{"formula": "LaZn2As2", "case": "(10-11) film, ~10 Å thick, indexed on the ordered crystal's axes, outermost Zn replaced by Ga", "xc": "DFT-HSE06", "DOS near EF (about ±0.2 eV) [states/eV per atom]": 0.176}
{"formula": "Cr5Ir", "sg": "P4/mmm", "case": "(110) surface, 6.0 Å film", "xc": "DFT-r2SCAN", "remark": "doubtful", "DOS near EF (about ±0.2 eV) [states/eV per atom]": 0.840, "near-EF spin polarization [%]": 34.06, "largest atomic spin magnetic moment [μ_B]": 2.866}
{"formula": "Ba4Mg5La", "sg": "P4/mmm", "case": "(110) surface, 11.8 Å film", "xc": "DFT-PBEsol", "remark": "doubtful", "DOS near EF (about ±0.2 eV) [states/eV per atom]": 1.191}
{"formula": "SrScPt2Ga2(11-20)", "sg": "P-3m1", "case": "8.8 Å thick film", "xc": "N12", "DOS near EF (about ±0.2 eV) [states/eV per atom]": 0.688}